Calculations on TiTaZn (space group Cmme, no. 67) with r2SCAN meta-GGA yield an interband contribution to ε2 at 3 eV of 17 and an interband contribution to ε2 at 5 eV of 8.4.
Calculations on Zr6NiSi2 (space group P-62m, no. 189) with r2SCAN meta-GGA yield a Zr 4d contribution to N(EF) in states per eV per Zr atom of 1.10, a Ni 3d contribution to N(EF) in states per eV per Ni atom of 0.46 and a Si 3p contribution to N(EF) in states per eV per Si atom of 0.20.
Calculations on Hf2Ti4In2C (space group Immm) with r2SCAN meta-GGA yield a C-site Vzz of -0.54 ×10²¹ V/m² and an electric field gradient asymmetry η at the carbon nucleus of 0.98.
Calculations on CsCeAuSe3 (space group Cmcm, no. 63) with r²SCAN+rVV10 yield a mean atomic volume of 30 Å³ per atom.
With r²SCAN+rVV10, we obtain for RbHg2I (space group Cmcm, no. 63) a mean atomic volume of 37 Å³ per atom.
Calculations on YPt2O4 (space group I41/a) with r2SCAN meta-GGA yield a ρλ along the worst axis of 658 ×10⁻¹⁶ Ω m².
With r2SCAN meta-GGA, we obtain for Nb6SnSb (space group Pm-3) a σ_abs/V for a small spherical nanoparticle in water at λ = 400–700 nm of 11 μm²/μm³ and a σ_abs/V for a small spherical nanoparticle in water at λ = 700–1350 nm of 3.8 μm²/μm³.
With r2SCAN meta-GGA, we obtain for Ag12Te6Se (space group R-3, no. 148) a ρλ along the worst axis of 56.2 ×10⁻¹⁶ Ω m².
Calculations on Zr3In (space group Pm-3m, no. 221) with r2SCAN meta-GGA yield an elastic stiffness C11 of 146 GPa, an elastic stiffness C12 of 76.8 GPa and an elastic stiffness C44 of 75.6 GPa.
Calculations on Ba3GdLuS6 (space group R-3c, no. 167) with HSE06 hybrid DFT yield a calculated direct band gap of 3.09 eV.
Calculations on Na3B5O9·H2O (space group Pca21) with r2SCAN meta-GGA yield an elastic stiffness C44 of 43.8 GPa, an elastic stiffness C55 of 47.7 GPa and an elastic stiffness C66 of 56.1 GPa.
Calculations on Na3In3CrO8 (space group R-3m, no. 166) with r²SCAN+U yield a magnetization M of 0.0 μB/atom.